Computed values

Task: estimate the vdW-DF2 result for Bi8Te3S9 (Pm, No. 6).
Answer: hole conductivity effective mass (directional harmonic mean) 1.075 m_e

Task: estimate the Stillinger-Weber (force field) result for Cd2Hg2ZnS5 (R3m, No. 160) (remark: without LO-TO splitting).
Answer: highest Γ-point phonon frequency 441 cm⁻¹

Task: estimate the DFT (LDA) result for PbSnSSe (R3m, No. 160).
Answer: ΔEf -0.52 eV per atom

Task: estimate the DFT-HSE06 result for MoSi2-type Au2Al (uniaxial strain ∥ [110]: +1.6%).
Answer: calculated band gap Eg 0.00 eV
Measurements on unstrained Au2Al (phase not stated) find a band gap of 0 eV (metallic, no gap).

Task: estimate the DFT-PBEsol result for TiPd2Sb (P4/mmm).
Answer: bulk modulus B 163 GPa

Task: estimate the DFT-r2SCAN result for NbPdGa (Fmm2, No. 42).
Answer: DOS near EF (about ±0.4 eV) 0.390 states/eV per atom

Q: What does DFT-PBEsol give for TaAu3 (P6_3/mmc, No. 194) (with the lattice vectors of TaRh3)?
A: The calculated band gap Eg is 0.00 eV.

Task: estimate the HSE03 result for Ti2CuAg3 (P-6m2, No. 187).
Answer: DOS near EF (about ±0.2 eV) 0.636 states/eV per atom

Task: estimate the DFT-HSE06 result for ZrTi2O6 (Cm, No. 8).
Answer: average volume per atom 11.5 A^3/atom

Task: estimate the PBEsol+DMFT result for MgTi2O4 (Cmcm).
Answer: maximum long-time d-shell magnetic moment in the paramagnetic phase 0.213 μB, highest instantaneous on-site magnetic moment of the d electrons 1.341 μB and m*/m_band 1.435

Task: estimate the DFT-PBEsol result for K2MgCdAs2 (P-4m2, No. 115).
Answer: wavenumber of the lowest-lying optical phonon at the Brillouin zone centre (negative if imaginary) 84.38 cm⁻¹

Q: What does DFT (LDA) give for MgHfPtZn (F-43m, No. 216) (remark: without LO-TO splitting)?
A: The highest Γ-point phonon frequency is 277 cm⁻¹.